Computed values

| compound | system | functional | remark | φ (uncoated substrate) [eV] |
|---|---|---|---|---|
| bare Ti(0001) | ordered monolayer of the phosphonic acid C18H39O3P (R-PO(OH)2 → RPO3H* + ½ H2, R = octadecyl), 3.37 molecules per nm², 1 per cell | r2SCAN+rVV10 on rev-vdW-DF2 geometries | not checked against measurements; r2SCAN+rVV10's magnetism here may be an artefact | 4.62 |